Compound  Case  Theory  Remark  Result
Pt(MeCp)Me3 adsorbed on W(110), with half a layer of O in threefold hollows (2×1)  adsorbed without dissociation, 0.88/nm²  rev-vdW-DF2  not checked against measurements  adsorbate binding energy E$_{b}$ (more negative = stronger binding) -0.79 eV
unsupported (101) nanosheet comprising 8 cationic layers of orthorhombic Pca21-HfO$_{2}$  polar direction c, 36 Å² surface cell with 1 H⁺ attached to the negative face and 1 OH⁻ to the positive face  r²SCAN+rVV10  not checked against measurements  average net cation charge from Bader analysis in cation layer 1, counted from the face with positive bound charge 2.60 e; average net cation charge from Bader analysis in cation layer 2, counted from the face with positive bound charge 2.65 e; average net cation charge from Bader analysis in cation layer 3, counted from the face with positive bound charge 2.67 e; average net cation charge from Bader analysis in cation layer 4, counted from the face with positive bound charge 2.66 e; average net cation charge from Bader analysis in cation layer 5, counted from the face with positive bound charge 2.66 e; average net cation charge from Bader analysis in cation layer 6, counted from the face with positive bound charge 2.66 e
the gas-phase dissociation CHClBr2 → CHBr2 + Cl  -  ωB97M-V//ωB97X-D3(BJ)  not checked against measurements  bond dissociation energy D_0 3.21 eV
H$_{2}$O adsorbed on chlorinated rutile TiO$_{2}$(110) with 2.6 terminal and 2.6 bridging Cl per nm²  adsorbed without dissociation, 0.87/nm²  ωB97M-V//r²SCAN+rVV10  not checked against measurements; depends on the slab's thickness  adsorbate binding energy E$_{b}$ (more negative = stronger binding) -1.32 eV
a free-standing (100) film of 8 cation layers cut from tetragonal (P42/nmc) ZrO2  indexed on a 3.6 × 3.6 × 5.2 Å cell, at -1.5% biaxial strain, bare  r²SCAN+rVV10  not checked against measurements; the film left that phase as it relaxed, and what it became depends on the search  layer-averaged bond length for cation layer 1 (layer 1 outermost, both faces averaged) 2.109 Å; layer-averaged bond length for cation layer 2 (layer 1 outermost, both faces averaged) 2.139 Å; layer-averaged bond length for cation layer 3 (layer 1 outermost, both faces averaged) 2.122 Å; layer-averaged bond length for cation layer 4 (layer 1 outermost, both faces averaged) 2.133 Å
the gas-phase dissociative ionization e⁻ + AuMe(CO) → AuMe⁺ + CO + 2 e⁻  -  ωB97M-V//ωB97X-D3(BJ)  not checked against measurements  thermodynamic energy threshold E$_{thr}$ at 0 K 10.62 eV
electron-attachment-induced fragmentation of vapor-phase AsO$_{2}$F into AsO$_{2}$⁻ and neutral F  -  PBE0-D3(BJ)//ωB97X-D3(BJ)  not checked against measurements  thermodynamic energy threshold E$_{thr}$ at 0 K 0.33 eV
the (33-68)[1-100] symmetric tilt grain boundary in hcp Ru  -  DFT (r2SCAN)  -  radius of the largest interstitial hole, to the nearest nucleus 2.26 Å
*Ta(CH$_{3}$O)$_{4}$ → *Ta(CH$_{3}$O)$_{3}$ + *CH$_{3}$O on the Al-terminated (110) facet of Al$_{3}$Ta  -  harmonic transition-state theory on optB88-vdW//rev-vdW-DF2  the same calculation in rev-vdW-DF2 missed its lab check on barriers  decadic logarithm of the forward rate coefficient in s⁻¹ at 200 °C 3.4; decadic logarithm of the forward rate coefficient in s⁻¹ at 300 °C 5.3; decadic logarithm of the forward rate coefficient in s⁻¹ at 400 °C 6.7; common logarithm of the rate constant of the back reaction in s⁻¹ per site, at 300 °C and unit coverages 8.1
alpha-BeO  interstitial carbon, ground-state configuration along the migration path  DFT (r2SCAN)  a rival form or path lies close; not checked against measurements  trace of the relaxation volume tensor for q = -2, E$_{F}$ at the VBM 20.0 Å³; relaxation volume for q = -2, E$_{F}$ at the CBM 4.1 Å³
isolated Mo adatom on Cu(111) with 25% Sn in the top layer  -  r²SCAN+rVV10  not checked against measurements; functionals disagree on its spin; the added element's arrangement is assumed  E$_{a}$ for hopping along the fast-diffusion direction 0.318 eV
Al/Rh-terminated RhAl(110) with adsorbed CH$_{4}$  -  rev-vdW-DF2  -  internal C-H bond length of the adsorbate 1.10 Å